Simulation summary

compound & space group & case & method & remark & result \\
\hline
ordered In$_{0.2}$Ga$_{0.8}$Sb & I$\bar{4}$ & (100) slab, 14.7 Å film & r²SCAN & - & calculated smallest direct gap 0.963 eV \\
HfZrW$_2$C$_4$ & C2/m & neutral Zr antisite on the W site, 32-atom cell, from the pure elements & HSE06 & doubtful: it includes the strain energy of another functional's geometry & formation energy -2.0 eV \\
Zn$_3$In$_2$Se$_6$ & R3 & Hg at the In position (site 2 of 2), 1 in 6 & SevenNet-0 (machine-learned potential) & - & substitution energy 1.2 eV \\
TiSi & Cmmm & (010) slab, 12.4 Å film & r²SCAN & - & surface energy 1.2 J/m² \\
MnFe$_4$CoNi$_2$ & P2/m & neutral Co antisite on the Fe site (next to 4 Fe, 4 Mn and 4 Ni), 32-atom cell & HSE06 & - & density of states within about 0.4 eV of the Fermi level 0.357 states/eV per atom; spin polarisation near the Fermi level -41.37 %; net spin moment of the cell 73.75 μB; largest spin moment on one atom 3.616 μB \\
A15 Mo$_3$Ir & - & Hf at the Mo position, 16.7% Hf & r²SCAN+D3(BJ)-ATM & - & density of states within about 0.4 eV of the Fermi level 0.937 states/eV per atom \\
LiAg$_3$Lu$_4$Te$_8$ & P$\bar{3}$m1 & - & HSE06 & doubtful: the cell may not be fully relaxed & volume 28 Å³ per atom \\
Ga$_4$SnSb$_2$Te & I$\bar{4}$2m & I at the Te position, 1 in 4 & r²SCAN & doubtful & substitution energy 1.0 eV \\
Ca$_2$CrPO$_7$ & Cm & neutral O vacancy (site 1 of 5), 33-atom cell & r²SCAN+rVV10 & - & net spin moment of the cell 5 μB; largest spin moment on one atom 1.852 μB \\
Rb$_3$Na$_2$AuSb$_2$ & R$\bar{3}$m & (11$\bar{2}$0) slab, 11.5 Å film & HSE06 & - & calculated band gap 0.9 eV \\
RbMgRhCl$_6$ & P312 & (11$\bar{2}$0) slab, 6.2 Å film & HISS & - & calculated smallest direct gap 3.395 eV \\
TiIrCuAl & F$\bar{4}$3m & - & r²SCAN+D3(BJ)-ATM & - & density of states within about 0.2 eV of the Fermi level 0.775 states/eV per atom; mean Fermi velocity 2.955 10⁵ m/s \\